Simulation summary

r2SCAN+rVV10 run on AlN(0001) with 0.75 F per top-layer Al atom, surface Al atom (bonded to 3 N and 2 F; 1.7 Å below the adsorbate-free surface's top heavy atom) beside reacted SiCl4 (split into Cl3Si (on F) and Cl (on Al)), adsorbate coverage of 1.00 per nm² (remark: the slab has an unscreened polarization field; other products may be lower) finished: d_min(Al–N) = 1.88 Å, Al-N bond length (max) = 1.95 Å, d_min(Al–F) = 1.88 Å, Al-F bond length (max) = 2.16 Å
r2SCAN+rVV10 run on β-Si3N4(0001) (6.0 NH2/nm², 6.0 NH/nm²), Al atom (in AlCl2H5HfN3; bonded to 2 N and 2 Cl) of the adsorbed product of the step Hf-N-H* + AlCl3 → Hf-N-AlCl2* + HCl (earlier: HfCl4 binds at N-H and loses Cl as HCl, then NH3 replaces the grafted group's Cl with NH2, releasing HCl (three times)), adsorbate coverage of 0.67 per nm² (remark: the product may have lower forms) finished: d_min(Al–N) = 1.81 Å, Al-N bond length (max) = 1.91 Å, d_min(Al–Cl) = 2.13 Å, Al-Cl bond length (max) = 2.20 Å, height above the topmost non-hydrogen atom of the adsorbate-free surface = 2.8 Å